Calculated properties

compound & system & method & remark & stable charge state q at E$_{F}$ = E$_{V}$ (amorphous Si$_{3}$N$_{4}$) [e] & q at E$_{F}$ = E$_{CBM}$ of amorphous Si$_{3}$N$_{4}$ [e] \\
\hline
near-interfacial O_i defect in a SiO$_{2}$/Si$_{3}$N$_{4}$ stack & host a-Si$_{3}$N$_{4}$, depth from interface 2: 1.5 Å, bonded neighbors: 3 Si at q = +2, 2 Si at q = -2 & HSE & one site in one model; shallow levels aren't counted; includes a wider rearrangement of the stack; the defect moves or rebonds away from this site; its depth differs with its charge & 1 & -2 \\